Calculated properties

Q: What does r2SCAN give for K2CaZr3O8 (R3m)?
A: The energy above the ground-state hull is 72 meV/atom, the cohesive energy (E_coh) is 6.31 eV atom⁻¹ and the ρ_calc is 3.58 g/cc.

Q: What does r2SCAN + SOC give for PdBr2 (palladium(II) bromide) (C2/c)?
A: The valence-band spin splitting Δ_v is 0.00 meV, the valence-band spin-splitting coefficient α is 0.00 eV Å, the conduction-band spin splitting Δ_c is 0.00 meV and the CB spin-splitting coefficient α is 0.00 eV Å.

Task: estimate the r2SCAN+U result for CsAgNiF5 (cesium silver nickel fluoride) (Imma).
Answer: EFG V_zz (Ni) 0.51 ×10²¹ V/m², η_Q(Ni) 0.82, Ni quadrupolar coupling magnitude 2.02 MHz and highest NQR transition frequency for Ni 1.12 MHz

Task: estimate the r2SCAN result for intermetallic CaCu4Al6 (P-6m2).
Answer: unscreened plasma energy of the conduction electrons 4.78 eV, minimum principal-axis bare plasma energy ħω_p,min 4.14 eV, lowest plasmon frequency 15.45 eV, LSPR quality factor −ε′/ε″ (λ = 633 nm) 0.33, solar absorptance α_s (opaque) 32 % and luminous transmittance of a 10 nm thick film 17 %

Task: estimate the r2SCAN+rVV10 result for C6H3N3O9 (P21).
Answer: N 2p orbital occupancy per atom 1.8 and barycentre of the filled part of the N 2p band referenced to the valence band edge E_v -7.74 eV

Task: estimate the r2SCAN + SOC result for C11H10N2O3 (P21/m).
Answer: valence-band spin splitting Δ_v 0.00 meV, valence-band spin-splitting coefficient α 0.00 eV Å, conduction-band spin splitting Δ_c 0.00 meV and CB spin-splitting coefficient α 0.00 eV Å

Task: estimate the r2SCAN result for intermetallic SrAl2 (P4/nmm).
Answer: real dielectric function ε_1(633 nm) 0.47 and optical dielectric constant (imaginary part, 633 nm) 36

Q: What does r2SCAN give for Ag6 S2 Te1 (C2/c)?
A: The energy above the ground-state hull is 29 meV/atom, the cohesive energy (E_coh) is 2.91 eV atom⁻¹, the ρ_calc is 7.08 g/cc and the heat of formation with spin-orbit effects included is -0.085 eV atom⁻¹.

Task: estimate the r2SCAN result for intermetallic TaRhPd (Cmcm).
Answer: heat of formation -0.54 eV atom⁻¹

Q: What does r2SCAN give for intermetallic Y2Ni2In (Cmmm)?
A: The Y 4d orbital occupancy per atom is 2.1, the occupied Y 4d band center relative to the Fermi level is -2.22 eV, the Ni 3d orbital occupancy per atom is 8.9, the occupied Ni 3d band center relative to the Fermi level is -1.88 eV, the In 5s orbital occupancy per atom is 1.2 and the occupied In 5s band center relative to the Fermi level is -5.72 eV.

Q: What does r2SCAN give for B2 Ni8 Pt1 Si4 (I-42m)?
A: The real dielectric function ε_1(633 nm) is 3.4 and the optical dielectric constant (imaginary part, 633 nm) is 22.

Q: What does HSE06 give for Bi2ScCrO6 (bismuth scandium chromium oxide) (P21/c)?
A: The computed VBM–CBM gap is 3.38 eV.